Computed values

At the PBEsol level, Ba1 Co1 Ga6 in No. 123 shows a formation enthalpy of -0.35 eV atom⁻¹.
According to PBEsol, Hg4 Pb4 S3 Se2 Te3 in No. 6 has a formation enthalpy of -0.24 eV atom⁻¹.
At the r2SCAN-L level, Mg2 S1 Te1 in No. 26 shows a formation enthalpy of -1.27 eV atom⁻¹.
According to r²SCAN, Ba3 Ga1 In2 Mg3 in No. 189 has a formation enthalpy of -0.32 eV atom⁻¹.
According to PET-OMat-S (machine-learned potential), Nb1 Pd3 Ta1 in No. 99 has a formation enthalpy of -0.38 eV atom⁻¹.
According to HSE06, Mo1 Si2 Ta2 in No. 127 has a formation enthalpy of -0.57 eV atom⁻¹.
According to HSE06, Cs2TeO4 in I4/mmm (remark: doubtful: it includes the strain energy of another functional's geometry) has a formation enthalpy of -1.30 eV atom⁻¹.
According to HSE06, Au1 Mo1 Zr2 in No. 123 (remark: doubtful: it includes the strain energy of another functional's geometry) has a formation enthalpy of -0.35 eV atom⁻¹.
According to PBEsol, Cl1 F3 Ti1 in No. 221 has a formation enthalpy of -2.39 eV atom⁻¹.
According to PET-OMat-S (machine-learned potential), Ge1 Pd1 Ti1 in No. 187 has a formation enthalpy of -0.63 eV atom⁻¹.
At the MS1 level, MgLi2SnS4 in I-42m (remark: doubtful: it includes the strain energy of another functional's geometry) shows a formation enthalpy of -1.16 eV atom⁻¹.
At the rMS-RPBEl level, C4 Mo1 Si1 Ti2 in No. 12 (remark: doubtful: it includes the strain energy of another functional's geometry) shows a formation enthalpy of -0.24 eV atom⁻¹.
According to PBEsol, Mg2 Ni1 Sr1 in No. 63 has a formation enthalpy of -0.09 eV atom⁻¹.
According to LDA, Br3 Ge1 H4 N1 in No. 146 (remark: doubtful: it relaxed to a cell whose proportions differ from the given one's by over 8%) has a formation enthalpy of -0.81 eV atom⁻¹.
According to r²SCAN, MoPdPt in Cmmm has a formation enthalpy of -0.22 eV atom⁻¹.
According to PBEsol, Sc6InGaN8 in C2 has a formation enthalpy of -1.53 eV atom⁻¹.